{"formula": "In3GaS6", "sg": "R3, rhombohedral", "xc": "MACE-MPA-0 (machine-learned potential)", "ΔHf [eV/atom]": -0.50}
{"formula": "zinc-blende AlP", "sg": "F-43m", "observed": "smallest direct gap 3.55 eV (300 K)", "xc": "r²SCAN", "calculated direct band gap [eV]": 3.940}